DFT results

gas-phase dissociative electron attachment e⁻ + GaMe2Et → GaMe2⁻ + C2H5
functional: B2GP-PLYP-D3(BJ)//ωB97X-D3(BJ)
remark: not checked against measurements
thermochemical threshold energy at 0 K: 2.04 eV

monoanion [B(C4H4O6)(OH)2]⁻ in water solution, tetrahedral, singlet, ligand bound by 1 alcohol O and 1 carboxyl O, protonated at alcohol O and carboxyl O; ligand, in any protonation state: L-tartrate
functional: B3LYP-D4/C-PCM with 12 explicit outer waters
mean bond length from B to the ligand's alcohol O: 1.484 Å
mean bond length from B to the ligand's carboxyl O: 1.547 Å
mean bond length from B to hydroxide: 1.442 Å
number of hydrogen bonds donated to the outer waters: 3
number of hydrogen bonds accepted from the outer waters: 7

Si, Ge_Si-V_Si associate, in the lowest-lying minimum on its diffusion path
functional: DD-r2SCAN
remark: a rival form or path lies close; the same calculation in r2SCAN missed its lab check
lowest principal value of the elastic dipole (positive if it expands the crystal) (charge 0): -18.2 eV
middle principal value of the elastic dipole (positive if it expands the crystal) (charge 0): -17.8 eV
highest principal value of the elastic dipole (positive if it expands the crystal) (charge 0): 1.9 eV

bare zinc-blende ZnS(110), etch step HBr(g) → Br (on 1 Zn) + H (on 1 S) (HBr splitting its H-Br bond, starting over Zn and S), periodic surface cell, 1.22 nm² in area
functional: r2SCAN+rVV10
remark: not checked against measurements
adsorption energy before reaction (negative if bound): -0.43 eV
reaction energy (from the separated reactants to the product): -0.67 eV